Computed values

1. SiO₂ on the (001) surface of relaxed Si₀.₅Ge₀.₅, Ge dangling bond (backed by two Si and one Ge) (charge 0; spin moment 1 μB; 0.9 Å into the Si0.5Ge0.5 from the interface; nearest its centre are Ge at 0.0 Å, Si at 2.4 Å and Si at 2.4 Å) in a stack: PBEsol on HSE06 geometries (remark: atoms' shifts narrowly missed their lab check; one small model of the interface; the alloy is an ordered stand-in) initial-state Ge 2p XPS shift produced by the defect at a single atomic site 0.0 Å from its center 0.01 eV, defect-induced initial-state Si 2p binding-energy shift averaged over 2 atoms 2.4 Å from the defect center 0.00 eV, initial-state Ge 2p XPS shift produced by the defect at a single atomic site 2.5 Å from its center -0.01 eV, defect-induced initial-state O 1s binding-energy shift averaged over 2 atoms 3.2 Å from the defect center 0.00 eV, initial-state O 1s XPS shift produced by the defect at a single atomic site 3.3 Å from its center 0.01 eV, initial-state O 1s XPS shift produced by the defect at a single atomic site 3.5 Å from its center -0.01 eV
2. Ge(001)–GeO₂ interface, Ge dangling bond (backed by three Ge) (charge -1; 0.6 Å into the Ge from the interface; nearest its centre are Ge at 0.0 Å, Ge at 2.5 Å and Ge at 2.5 Å) in a stack: PBEsol on HSE06 geometries (remark: atoms' shifts narrowly missed their lab check; one small model of the interface) initial-state Ge 2p XPS shift produced by the defect at a single atomic site 0.0 Å from its center -0.68 eV, defect-induced Ge 2p BE shift without final-state effects (one atom 2.5 Å from the defect center, lower signed value of the 2 site types there) -0.45 eV, initial-state ΔBE(Ge 2p) due to the defect (avg. of 2 atoms, higher ΔBE of 2 site types 2.5 Å from defect center) -0.39 eV, defect-induced O 1s BE shift without final-state effects (one atom 3.2 Å from the defect center, lower signed value of the 2 site types there) -0.36 eV, initial-state O 1s core-electron binding energy shift (ΔCEBE) induced by the defect on one atom lying 3.2 Å from its centre, the higher in value of 2 classes at that radius -0.21 eV, initial-state O 1s XPS shift produced by the defect at a single atomic site 3.5 Å from its center -0.23 eV
3. HfO₂/SiO₂ bilayer on (001)-oriented Si₀.₅Ge₀.₅ epitaxially strained to the Si lattice, Si dangling bond (backed by one Ge, one O and one Si) (charge 0; spin moment 1 μB; 0.4 Å into the Si0.5Ge0.5 from the Si0.5Ge0.5/SiO2 interface at the channel's lower face; nearest its centre are Si at 0.0 Å, O at 1.6 Å and Si at 2.3 Å) in a stack: PBEsol on HSE06 geometries (remark: atoms' shifts narrowly missed their lab check; one small model of the interface; the alloy is an ordered stand-in) initial-state Ge 2p XPS shift produced by the defect at a single atomic site 3.9 Å from its center 0.00 eV, initial-state Si 2p XPS shift produced by the defect at a single atomic site 3.9 Å from its center 0.00 eV, defect-induced initial-state Si 2p binding-energy shift averaged over 2 atoms 4.0 Å from the defect center -0.01 eV, initial-state Ge 2p XPS shift produced by the defect at a single atomic site 4.0 Å from its center 0.00 eV, defect-induced initial-state O 1s binding-energy shift averaged over 2 atoms 4.1 Å from the defect center 0.01 eV, initial-state O 1s XPS shift produced by the defect at a single atomic site 4.2 Å from its center -0.02 eV